a-Ga-Zn-O (cation ratio Ga:Zn = 5:1), O atom (bonded to 2 Ga and 1 Zn; 3.74 Å from the defect) at interstitial H (charge -1; as a hydroxyl; nearest metals Zn at 2.2 Å, Ga at 2.6 Å, Ga at 2.7 Å, Ga at 2.8 Å and Ga at 2.9 Å) by DFT (r2SCAN) (remark: not checked against measurements; a learned potential made the glass; metals trap two of the electrons; includes a lasting rearrangement of the glass; without the cell's charged background, about 0.2 eV higher per unit of positive charge; with the core hole its sign may differ) → initial-state ΔBE(O 1s) vs. the O mean in the defect-free film -0.35 eV, initial-state chemical shift of the O 1s XPS binding energy from the same atom's defect-free value -0.28 eV
a-InGaZnO (In:Ga:Zn = 1:3:6), O atom (bonded to 1 In and 2 Ga; 3.55 Å from the defect) at an O vacancy holding one H (charge +1; as H on metal; the missing O was bonded to 1 Ga and 3 Zn; nearest metals Zn at 1.8 Å, Zn at 1.8 Å, Zn at 2.7 Å, Zn at 2.9 Å and Ga at 2.9 Å) by DFT (r2SCAN) (remark: not checked against measurements; a learned potential made the glass; includes a lasting rearrangement of the glass; without the cell's charged background, about 0.2 eV higher per unit of positive charge; with the core hole its sign may differ) → initial-state ΔBE(O 1s) vs. the O mean in the defect-free film -0.04 eV, initial-state chemical shift of the O 1s XPS binding energy from the same atom's defect-free value 0.07 eV
amorphous In-Ga oxide (In:Ga = 3:1), O atom (bonded to 3 Ga; 3.98 Å from the defect) at an O vacancy (charge 0; the missing O was bonded to 2 In and 1 Ga; nearest metals In at 1.9 Å, In at 2.1 Å, Ga at 2.1 Å, In at 3.4 Å and In at 3.5 Å) by DFT (r2SCAN) (remark: not checked against measurements; a learned potential made the glass; it may ionize in a larger cell; with the core hole its sign may differ) → initial-state ΔBE(O 1s) vs. the O mean in the defect-free film 0.37 eV, initial-state chemical shift of the O 1s XPS binding energy from the same atom's defect-free value 0.01 eV
a-In-Zn-O (cation ratio In:Zn = 1:2), O atom (bonded to 1 In and 3 Zn; 2.90 Å from the defect) at an O vacancy (charge +2; the missing O was bonded to 1 In and 3 Zn; nearest metals Zn at 2.5 Å, In at 2.8 Å, Zn at 2.9 Å, Zn at 3.0 Å and Zn at 3.1 Å) by DFT (r2SCAN) (remark: not checked against measurements; a learned potential made the glass; without the cell's charged background, about 0.2 eV higher per unit of positive charge; with the core hole its sign may differ) → initial-state ΔBE(O 1s) vs. the O mean in the defect-free film 0.55 eV, initial-state chemical shift of the O 1s XPS binding energy from the same atom's defect-free value 0.13 eV
a-InGaZnO (In:Ga:Zn = 3:2:1), O atom (bonded to 3 In and 1 Ga; 3.96 Å from the defect) at an O vacancy holding one H (charge +1; as H on metal; the missing O was bonded to 1 In, 1 Ga and 1 Zn; nearest metals Ga at 1.7 Å, In at 2.0 Å, Zn at 3.2 Å, Ga at 3.2 Å and In at 3.7 Å) by DFT (r2SCAN) (remark: not checked against measurements; a learned potential made the glass; includes a lasting rearrangement of the glass; without the cell's charged background, about 0.2 eV higher per unit of positive charge; with the core hole its sign may differ) → initial-state ΔBE(O 1s) vs. the O mean in the defect-free film 0.01 eV, initial-state chemical shift of the O 1s XPS binding energy from the same atom's defect-free value -0.23 eV
a-In-Ga-O (cation ratio In:Ga = 1:1), O atom (bonded to 2 In and 1 Ga; 1.76 Å from the defect) at an O vacancy holding two H (charge +2; as one H on metal and a hydroxyl; the missing O was bonded to 3 In and 1 Ga; nearest metals In at 2.0 Å, In at 2.2 Å, Ga at 2.4 Å, In at 2.8 Å and In at 3.8 Å) by DFT (r2SCAN) (remark: not checked against measurements; a learned potential made the glass; without the cell's charged background, about 0.2 eV higher per unit of positive charge; with the core hole its sign may differ) → initial-state ΔBE(O 1s) vs. the O mean in the defect-free film 0.72 eV, initial-state chemical shift of the O 1s XPS binding energy from the same atom's defect-free value 0.86 eV
amorphous In-Ga-Zn oxide (In:Ga:Zn = 2:3:1), O vacancy holding two H (charge +2) by DFT (r2SCAN) (remark: not checked against measurements; a learned potential made the glass; without the cell's charged background, about 0.2 eV higher per unit of positive charge; with the core hole its sign may differ; some sites include a lasting rearrangement of the glass) → O 1s core-level shift ΔE_B in the initial-state approximation, averaged over O within 4 Å of the defect excluding hydroxyl groups and referenced to those atoms without the defect (mean value for 8 sites) 0.20 eV, initial-state O 1s BE shift (avg. over non-OH O within 4 Å of the defect vs. same atoms without it, min. of 8 sites) 0.02 eV, initial-state O 1s core-level shift (CLS) in binding energy, averaged over non-OH O within a 4 Å radius of the defect versus the same atoms in the pristine host, highest among 8 defect sites 0.28 eV
a-In-Zn-O (cation ratio In:Zn = 1:5), O atom (bonded to 1 In and 3 Zn; 3.43 Å from the defect) at an O vacancy with one H 2.2 Å away (charge -1; as H on metal; the missing O was bonded to 4 Zn; the metals nearest to the vacant site are Zn at 1.6 Å, Zn at 1.6 Å, Zn at 1.9 Å, Zn at 2.3 Å and Zn at 3.4 Å) by DFT (r2SCAN) (remark: not checked against measurements; a learned potential made the glass; it may ionize in a larger cell; metals trap two of the electrons, and in HSE06 such forms are almost never as stable as charge +1; without the cell's charged background, about 0.2 eV higher per unit of positive charge; with the core hole its sign may differ) → initial-state ΔBE(O 1s) vs. the O mean in the defect-free film 0.28 eV, initial-state chemical shift of the O 1s XPS binding energy from the same atom's defect-free value -0.07 eV
a-In-Ga-O (cation ratio In:Ga = 1:2), O atom (bonded to 1 In and 2 Ga; 2.97 Å from the defect) at interstitial H (charge +1; as a hydroxyl; nearest metals Ga at 2.4 Å, Ga at 2.4 Å, Ga at 3.0 Å, Ga at 3.1 Å and In at 3.4 Å) by DFT (r2SCAN) (remark: not checked against measurements; a learned potential made the glass; without the cell's charged background, about 0.2 eV higher per unit of positive charge; with the core hole its sign may differ) → initial-state ΔBE(O 1s) vs. the O mean in the defect-free film 0.55 eV, initial-state chemical shift of the O 1s XPS binding energy from the same atom's defect-free value 0.16 eV
amorphous In-Zn oxide (In:Zn = 2:1), O atom (bonded to 2 In and 1 Zn; 3.30 Å from the defect) at an O vacancy (charge 0; the missing O was bonded to 3 In and 1 Zn; nearest metals In at 1.6 Å, In at 2.1 Å, In at 2.4 Å, Zn at 2.7 Å and In at 3.7 Å) by DFT (r2SCAN) (remark: not checked against measurements; a learned potential made the glass; it may ionize in a larger cell; with the core hole its sign may differ) → initial-state ΔBE(O 1s) vs. the O mean in the defect-free film -0.21 eV, initial-state chemical shift of the O 1s XPS binding energy from the same atom's defect-free value -0.23 eV
amorphous Ga2O3 (a-Ga2O3), O atom (bonded to 3 Ga; 2.36 Å from the defect) at an O vacancy with one H 2.6 Å away (charge -1; as H on metal; the missing O was bonded to 4 Ga; the metals nearest to the vacant site are Ga at 1.5 Å, Ga at 1.8 Å, Ga at 2.3 Å, Ga at 2.3 Å and Ga at 3.3 Å) by DFT (r2SCAN) (remark: not checked against measurements; a learned potential made the glass; metals trap two of the electrons; without the cell's charged background, about 0.2 eV higher per unit of positive charge; with the core hole its sign may differ) → initial-state ΔBE(O 1s) vs. the O mean in the defect-free film -0.17 eV, initial-state chemical shift of the O 1s XPS binding energy from the same atom's defect-free value -0.44 eV
a-Ga-Zn-O (cation ratio Ga:Zn = 1:5), O atom (bonded to 1 Ga and 2 Zn; to 1 Ga and 3 Zn without the defect; 3.54 Å from the defect) at an O vacancy (charge +2; the missing O was bonded to 4 Zn; nearest metals Zn at 1.6 Å, Zn at 1.9 Å, Zn at 2.2 Å, Zn at 2.5 Å and Zn at 3.1 Å) by DFT (r2SCAN) (remark: not checked against measurements; a learned potential made the glass; includes a lasting rearrangement of the glass; without the cell's charged background, about 0.2 eV higher per unit of positive charge; with the core hole its sign may differ) → initial-state ΔBE(O 1s) vs. the O mean in the defect-free film -0.18 eV, initial-state chemical shift of the O 1s XPS binding energy from the same atom's defect-free value -0.52 eV